With PBE+D3(BJ), we obtain for an isolated sheet of NbOS (bilayer, one layer rotated by 180°, O directly above S) a lattice constant a of 3.129 Å, a mean distance to the nearest neighbour of 2.215 Å, a height between the outermost atoms of 8.637 Å and a spacing of the two layers' centres of 5.912 Å.

Calculations on an isolated sheet of TaS2 (2L, parallel, top-layer S over bottom-layer Ta) with PBE+D3(BJ) yield a lattice constant a of 3.305 Å, a mean distance to the nearest neighbour of 2.469 Å, a height between the outermost atoms of 9.120 Å and a spacing of the two layers' centres of 5.980 Å.

With DFT-PBE, we obtain for ordered TiSi0.5Ge0.5 (Pmmm, #47) a lattice constant a of 3.661 Å, a lattice constant b of 3.788 Å, a lattice constant c of 4.457 Å, a density of 5.277 g/cm³, a mean distance to the nearest neighbour of 2.634 Å and a mean distance from Ge to its 12 nearest neighbours of 2.814 Å.

Calculations on an isolated sheet of PtSe2 (untwisted bilayer, Se over a subsurface Se site of the other layer) with PBE+D3(BJ) yield a lattice constant a of 3.734 Å, a mean distance to the nearest neighbour of 2.518 Å, a height between the outermost atoms of 7.607 Å and a spacing of the two layers' centres of 4.985 Å.

Calculations on an isolated sheet of CoO2 (bilayer, one layer rotated by 180°, O directly above Co) with PBE+D3(BJ) yield a lattice constant a of 2.806 Å, a mean distance to the nearest neighbour of 1.871 Å, a height between the outermost atoms of 6.347 Å and a spacing of the two layers' centres of 4.471 Å.

Calculations on an isolated sheet of SnSb2Te4 (bilayer, one layer rotated by 180°, Te directly above Sb) with rev-vdW-DF2 yield a lattice constant a of 4.341 Å, a mean distance to the nearest neighbour of 3.076 Å, a height between the outermost atoms of 25.23 Å and a spacing of the two layers' centres of 14.07 Å.

Calculations on half-Heusler MgCuSn with DFT-r2SCAN yield a lattice constant a of 6.176 Å, a density of 5.823 g/cm³, a mean distance to the nearest neighbour of 2.674 Å and a mean distance from Sn to its 4 nearest neighbours of 2.674 Å. When MgCuSn (F-43m) is measured, a = 6.262 Å (MgAgAs type).

Calculations on PtPdSi2 (Pmc21) with DFT-PBE yield a lattice constant a of 3.554 Å, a lattice constant b of 6.093 Å, a lattice constant c of 5.642 Å, a density of 9.725 g/cm³, a mean distance to the nearest neighbour of 2.451 Å and a mean distance from Si to its 8 nearest neighbours of 2.616 Å.